Simulation summary

Calculations on a Bi monovacancy (VBi) in BiInTe2 [No. 160] with r2SCAN+rVV10 with HSE06 band edges (remark: further charges may be stable; The perfect crystal gains by a distortion that a defect or a carrier set off in another calculation, so it is probably unstable at 0 K, and these numbers are for the undistorted form) yield a transition level ε(0/−1) measured from the VBM of 0.00 eV, a transition level ε(0/−1) measured down from the CBM of 0.15 eV, a transition level ε(−1/−2) measured from the VBM of 0.00 eV, a transition level ε(−1/−2) measured down from the CBM of 0.14 eV, a transition level ε(−2/−3) measured from the VBM of 0.01 eV and a transition level ε(−2/−3) measured down from the CBM of 0.14 eV.
Calculations on F on Se's site in Mg4SnSe6 [Cc] (site 4a at 0.12 0.27 0.29) with hybrid DFT (HSE06) yield a transition level ε(+1/−1) measured from the VBM of 1.55 eV and a transition level ε(+1/−1) measured down from the CBM of 1.13 eV.
Calculations on a Cu interstitial (Cu_i) in orthorhombic BaCO3 [No. 62] with hybrid DFT (HSE06) yield a transition level ε(+2/+1) measured from the VBM of 0.95 eV, a transition level ε(+2/+1) measured down from the CBM of 5.32 eV, a transition level ε(+1/−1) measured from the VBM of 4.69 eV and a transition level ε(+1/−1) measured down from the CBM of 1.58 eV.
With hybrid DFT (HSE06), we obtain for interstitial Te (Te_i) in ordered Mg0.75Cd0.25Te [No. 215] a transition level ε(+2/0) measured from the VBM of 0.58 eV, a transition level ε(+2/0) measured down from the CBM of 2.17 eV, a transition level ε(0/−2) measured from the VBM of 2.59 eV and a transition level ε(0/−2) measured down from the CBM of 0.16 eV.